According to DFT (r2SCAN), the Σ17 (530)[001] symmetric tilt grain boundary in CsCl-type IrAl has a radius of the largest interstitial hole, to the nearest nucleus of 2.24 Å.
According to ωB97M-V//ωB97X-D3(BJ), gaseous W(CO)(NO) (name: carbonyl(nitrosyl)tungsten) (remark: spin-contaminated) has a W 6s share of the extra electron's orbital in the relaxed anion of 48 %, a W 5d share of the extra electron's orbital in the relaxed anion of 48 % and a root-mean-square radius of the extra electron's orbital in the relaxed anion of 1.7 Å.
According to ωB97M-V/SMD//B3LYP-D4, the transition state in the aqueous oxidation of the Si-Ge bond of SiH2(GeH3)-GeH3 (a cluster model of SiGe) by H2SO5 (3 further explicit waters, etchant at 1 mol/L, its parts already together, one-step oxidation; at this point: Si-O forms, Ge-O forms, Si-Ge breaks, O-O breaks and 2 H transfers) has a Si-Ge Wiberg bond order (bond to the leaving group) of 0.79, an intrinsic atomic orbital charge on the central Si of 0.46 e, an intrinsic atomic orbital charge on the leaving Ge of 0.25 e and a Si-O Wiberg bond order (forming bond) of 0.28.
According to PBEsol on HSE06 geometries, tungsten at an interstitial site in monoclinic hafnium oxide (charge -1, spin 1/2, about C1 symmetry, nucleus: Hf with 7 O at 2.07 to 2.24 Å, 2.88 Å from the atom with the most spin) has a net spin on the atom (in its Voronoi cell) of 0.032 electrons.
According to DFT-PBEsol, the θ-CuAl2 (101)[010] symmetric tilt grain boundary with Sn replacing Al (1.08 solute atoms/nm²) (remark: not checked against measurements; a lower structure of the clean boundary exists) has a segregation energy from the same sort of site in bulk CuAl2 (negative if bound) (most stable site) of -0.32 eV.
At the DFT-PBEsol level, the Ru impurity on the (111) surface of Cu (copper) (space group Fm-3m) (unreconstructed (557) slab with close-packed, square-faceted steps and 12.4 Å terraces, Ru incorporated into the step edge on Cu lattice sites at 7.6 Å intervals) shows a magnetic moment of Ru of 0.4 μB.
According to LDA on r2SCAN+rVV10 geometries, a free-standing β-Ga2O3 (010) slab (C2/m phase) with 10 cation layers (hkl in the 12.2 × 3.0 × 5.8 Å cell setting, NH-for-O substitution at 3 per 69 Å² on each face) (remark: not checked against measurements; sensitive to the arrangement of H) has a magnitude of the difference between its faces' vacuum levels of 0.00 eV.
According to DFT (LDA), CaTiO3 (perovskite, 8 f.u. cell, 1 Ga in place of Ti, 1 F in place of O) (lowest-energy config. found, stress = 0, SG P1, pseudocubic a ≤ b ≤ c, single domain, 0 K, const. strain) (remark: the same calculation in r2SCAN+rVV10 missed its lab check; functionals disagree on how polar it is; the cell is polar, so this may be a frozen ferroelectric's response; r2SCAN+rVV10 overestimates undoped CaTiO3's permittivity) has a lowest principal static permittivity of 85.3, a middle principal static permittivity of 115 and a highest principal static permittivity of 204.
At the rev-vdW-DF2 level, Ti(CH3CH(CH2)CH3)Br3 on Al-terminated Al3Ti(110) shows a longest C-C bond length within the adsorbate of 1.56 Å.
At the harmonic transition-state theory on r2SCAN+rVV10//rev-vdW-DF2 level, the reaction Al(CH3)3Cl* + CoCl* → Al(CH3)2Cl* + Co(CH3)Cl* on Al/Co-terminated CoAl(110) (remark: the same calculation in rev-vdW-DF2 missed its lab check on barriers; the energy of spin polarization is rev-vdW-DF2's; the program warned about an electronic state; the path may rise further; only an estimate, as no saddle converged; the slab's lower magnetic state isn't used) shows a log10 of the forward rate constant in s⁻¹ (200 °C, per site at unit coverages) of 3.9, a log10 of the forward rate constant in s⁻¹ (300 °C, per site at unit coverages) of 5.3, a log10 of the forward rate constant in s⁻¹ (400 °C, per site at unit coverages) of 6.3 and a log10 of the backward rate constant in s⁻¹ (300 °C, per site at unit coverages) of 0.0.
At the ωB97M-V//ωB97X-D3(BJ) level, the breakup of the loosely bound anionic complex CH3I⁻ into free I⁻ and neutral CH3 in vacuum (remark: not checked against measurements) shows a dissociation energy at 0 K of 0.11 eV.
At the DFT (r2SCAN) level, NiAl (nickel monoaluminide) (space group Pm-3m) (uniaxial tension along [100] superimposed on a constant hydrostatic pressure of 4 GPa, other stress components relaxed, stress and strain relative to the hydrostatic state) (remark: past the first instability in r2SCAN) shows a true tensile stress (at 55% tensile strain) of 47.8 GPa, a true tensile stress (at 57.5% tensile strain) of 48.6 GPa, a true tensile stress (at 60% tensile strain) of 49.1 GPa, a true tensile stress (at 62.5% tensile strain) of 49.2 GPa, a true tensile stress (at 65% tensile strain) of 48.9 GPa and a true tensile stress (at 67.5% tensile strain) of 48.4 GPa.
According to ωB97M-V//ωB97X-D3(BJ), the gas-phase dissociative ionization e⁻ + Hdmpd → CH3CCHC(CH2)CH3⁺ (rearranged) + CH3 + 2 e⁻ (parent molecule: 2,4-dimethyl-1,3-pentadiene) has a thermochemical threshold energy at 0 K of 9.89 eV.
According to harmonic transition-state theory on rev-vdW-DF2, the reaction RuCp2* → Ru(Cp)* + (Cp)* on Ru(0001) precovered with 3.8 NH per nm² (periodic surface cell of 1.59 square nanometres) (remark: this method missed its lab check on clean surfaces' barriers; the saddle is mainly another motion than the bond's breaking; may be too fast, as any rise to the separated fragments isn't counted) has a log10 of the forward rate constant in s⁻¹ (200 °C) of -0.8, a log10 of the forward rate constant in s⁻¹ (300 °C) of 1.5, a log10 of the forward rate constant in s⁻¹ (400 °C) of 3.2 and a log10 of the reaction probability per collision from the gas (300 °C, if the layer doesn't block it) of -8.8.
At the DFT (r2SCAN) level, an additional zinc atom in the amorphous SiO2 matrix (q = 0, ensemble mean over amorphous models, lowest-energy site in each) (remark: not checked against measurements; a learned potential made the glass) shows a solution energy (against bulk Zn) of 1.38 eV and a solution energy (against a free Zn atom) of -0.09 eV.
At the DLPNO-CCSD(T)/CBS//B3LYP-D4 plus ωB97M-V/SMD solvation level, NH3-assisted hydrolysis of the Si–N bond in the silicon nitride cluster model Si(OH)3-NH2 in aqueous solution (extra explicit waters: 3, etchant: 1 M, mechanism: associative) (remark: this method missed its lab check; in ωB97M-V/SMD it lies below a neighboring minimum, so is no barrier from that side) shows a Gibbs energy of the second transition state relative to the separated reactants (H transfer, 25 °C) of 17.4 kJ/mol.
According to r2SCAN+rVV10, O-vacancy defect near the interface of an amorphous HfO2 film on amorphous InGaZnO4 (0.7 Å into the amorphous HfO2 from interface 2, total charge 0, reaction: the O vacancy + H2 → 2 H on its cations) (remark: one path at one site in one model; not checked against measurements) has an energy of the final state relative to the neutral site alone and H2 in the gas of -0.27 eV.
According to ωB97M-V//ωB97X-D3(BJ), gaseous TiF(NH2)⁻ (anion of: amidofluorotitanium) has a ground-state spin multiplicity of 2.
At the r2SCAN+rVV10 level, one Y atom on free-standing pristine hexagonal bilayer SiO2 (remark: this method missed its lab check) shows a binding energy (at its deepest site, against the free atom, positive if bound) of 1.47 eV and an energy relative to bulk Y (at its deepest site) of 2.87 eV.
At the HSE06-D3(BJ)//r2SCAN+rVV10 level, an inhibitor layer of 3-hexyne (bound by hexyne + H* → C6H11*) on amorphous MoO3 slab with a surface OH density of 4.1 per nm², modeling the native oxide on molybdenum (1.46 nm² periodic slab model) (remark: r2SCAN+rVV10 missed its lab check on layers' densities and losses; one patch of a glass that a learned potential made) shows a saturation coverage (until sites run out or further molecules gain over 0.6 eV less than the first) of 2.7 molecules per nm².
According to RPBE ΔSCF on r2SCAN+rVV10 geometries, an F atom (bonded to C; F-C 1.30 Å) of intact adsorbed hexafluorobutadiene on pristine C54 TiSi2(001) (surface coverage 0.64 nm⁻²) (remark: not checked against measurements; the thin slab distorts; the surface is metastable, as it has a lower form; at best metastable, as a reacted form is lower; a charge-transfer final state, so the main line may lie higher) has a core-level F 1s binding-energy shift (relative to F bonded to C in gaseous C4F6, 1.31 Å from its heavy neighbour, after adding the adsorbate-free surface's work function) of -1.95 eV.
At the r2SCAN on r2SCAN+rVV10 geometries level, the reaction Si-O + HF → Si-F + H-O of one molecule with one Si-O bond in x = 1.75 composition of a-SiOₓ modeled by Si40O70 (avg. over 3 typical bond sites) (remark: barely checked against measurements; the glass is a bond-switching model; probably about 0.2 eV too low, to judge by coupled cluster on molecules; at some sites the attacked bond doesn't fully break; at some sites a higher saddle may lie on the way) shows a transition-state energy (relative to the free gas and the empty glass) of 1.15 eV and an activation barrier (from the molecule's lowest state beside the bond) of 1.47 eV.
At the DFT (r2SCAN) level, Ba4Bi3 (space group I-43d) (r2SCAN-relaxed structure) (remark: without dispersion, so weakly bound layers or chains may lie too far apart) shows a product ρλ of resistivity and mean free path (constant mean free path) of 44.8 ×10⁻¹⁶ Ω m².
At the ωB97M-V//ωB97X-D3(BJ) level, the gas-phase abstraction Ir(acac)(CO)2 + H → Ir(CH3C(O)CHC(CH2)O)(CO)2 + H2 (acac: acetylacetonate) (remark: this method missed its lab check on activation energies) shows an activation enthalpy at 298 K (from separated reactants, doublet path) of 30.2 kJ/mol.
According to DFT (r2SCAN), a Zn atom (bonded to 4 O; 2.73 Å from the defect) at interstitial H (charge -1; as a hydroxyl; nearest metals Zn at 2.6 Å, Zn at 2.6 Å, Zn at 2.6 Å, Zn at 2.7 Å and Zn at 2.7 Å) in amorphous Ga-Zn oxide (Ga:Zn = 2:1) (remark: not checked against measurements; a learned potential made the glass; metals trap two of the electrons, and in HSE06 such forms are almost never as stable as charge +1; includes a lasting rearrangement of the glass; without the cell's charged background, about 0.2 eV higher per unit of positive charge; with the core hole its sign may differ) has an initial-state Zn 1s binding-energy shift (relative to its element's mean in the defect-free film) of -0.20 eV and an initial-state Zn 1s binding-energy shift (relative to the same atom without the defect) of 0.22 eV.
According to DFT (r2SCAN), boron-doped wurtzite Ga0.75Sc0.25N (16.7% of cation sites) (zero stress, single Ga28Sc12B8N48 SQS, monodomain state) (remark: the same calculation in r2SCAN+rVV10 missed its lab check) has a piezoelectric constant d33 of 8.5 pm/V, a piezoelectric constant d31 of -3.6 pm/V, a piezoelectric constant d15 of -2.1 pm/V and a piezoelectric constant d33,f of a clamped film (along c) of 5.24 pm/V.
According to HSE06 + Boltzmann transport with a constant mean free path, NaHg (space group Cmcm) (r2SCAN structure, axes c < a < b) (remark: not checked against measurements) has a transverse orbital magnetoresistance Δρ/ρ (averaged over three axes, with field times mean free path at 100 T nm) of 3.3 %, a transverse orbital magnetoresistance Δρ/ρ (averaged over three axes, with field times mean free path at 1000 T nm) of 69 %, a longitudinal orbital magnetoresistance Δρ/ρ (averaged over three axes, with field times mean free path at 100 T nm) of 1.5 % and a longitudinal orbital magnetoresistance Δρ/ρ (averaged over three axes, with field times mean free path at 1000 T nm) of 24 %.
According to PBE0-D3(BJ)//ωB97X-D3(BJ), the gas-phase dissociative ionization e⁻ + GaMe2(NH2) → GaMe2⁺ + NH2 + 2 e⁻ (remark: not checked against measurements) has a thermochemical threshold energy at 0 K of 9.76 eV.
According to rev-vdW-DF2, SiF2I2/Mo5Si3(110) (Si-terminated) (remark: this method missed its lab check) has an adsorption energy (negative if bound) of -0.58 eV and a formation energy (against HF(g), SiH4(g), HI(g) and H2(g)) of -4.34 eV.
At the a collision-limit estimate on CCSD(T)//PBE0-D3(BJ) level, the gas-phase reaction ZnMe(OMe) → Zn(OMe) + Me (remark: not checked against measurements) shows a log10 of an upper bound on the high-pressure rate constant in s⁻¹ (200 °C) of -18.2, a log10 of an upper bound on the high-pressure rate constant in s⁻¹ (300 °C) of -11.9 and a log10 of an upper bound on the high-pressure rate constant in s⁻¹ (400 °C) of -7.5.
According to PBEsol on rescaled r2SCAN geometries, Cl bound to the Al vacancy in AuAl2 (purple plague) (space group Fm-3m) (Cl with 4 Au and 6 Al neighbors, including Al vacancy formation, chemical potentials from gaseous Cl2 for Cl and the pure element for Al) (remark: not checked against measurements) has a solution energy (without zero-point energy) of 1.77 eV and a solution energy (with zero-point energy from r2SCAN) of 1.78 eV.
At the HSE06-D3//r2SCAN+rVV10 level, WCl5 adsorbed on the clean m-ZrO2(-111) surface (coverage 0.75 per nm², reacted: split into WCl4 (on O and Zr) and Cl (on Zr), 1 W-Cl bond opened) (remark: not checked against measurements; other products may be lower) shows a reactive adsorption energy from the gas (negative if exothermic) of -4.28 eV.